First-principles data

Compound, Space group, Theory, Depth of the n-type pinning level below the bottom of the conduction band [eV], p-type doping limit above the VBM [eV], "min(n-type doping limit below CBM, p-type doping limit above VBM) [eV]"
AlCuSe4Zn2, No. 121, "the study of doping limits (r2SCAN, against HSE06's band edges)", 0.87, 0.30, 0.30